Simulation summary

crystal; space group; case; theory; remark; result
Na3AlSe3; P21/c; -; r2SCAN+rVV10; -; magnetization M 0.00 μ_B/atom
Sn5Sr3Li2; P4/mbm; (110) face; RPBE; -; ΔE_N (RPBE) 0.57 eV
NbLaNaKO5; P4/nmm; -; HSE06; -; computed energy gap 5.07 eV
ZnNb5Sb2; I4/mcm; -; r2SCAN; -; heat of formation -0.29 eV atom⁻¹
Zn3HgO4; Pmn2_1; -; HSE06; -; "computed lowest direct bandgap 1.23 eV; computed band gap in the presence of spin-orbit coupling 1.22 eV"
Pt3Sc2Sr; Pnma; slab: large; r2SCAN; −1.88 eV on another face; adsorption energy of OH calculated with the r²SCAN functional -2.50 eV
Bi3Nb12WO36; P1; -; r2SCAN; -; largest atomic magnetic moment 0.38 Bohr magnetons
MoK2O4; C2/m; -; r2SCAN; -; "single-particle level of the hole polaron measured from the VBM 2.32 eV; self-trapped hole (STH) binding energy 0.72 eV; O-centered hole polaron level depth 2.32 eV"
Sr3Co2O6; R-3c; -; r2SCAN; -; bulk modulus 133 GPa
Al2Mg2S5; P-3m1; -; r2SCAN+rVV10; -; heat of formation -1.45 eV atom⁻¹
NbLu3O7; C222_1; -; r2SCAN; -; "calculated density 8.65 g/cm³; decomposition energy (negative if stable) 31 meV/atom; E_coh 7.17 eV atom⁻¹"
WVTa; I4mm; -; r2SCAN; -; "calculated density 14.67 g/cm³; decomposition energy (negative if stable) 108 meV/atom; E_coh 6.91 eV atom⁻¹; DOS at EF 1.02 per eV per atom"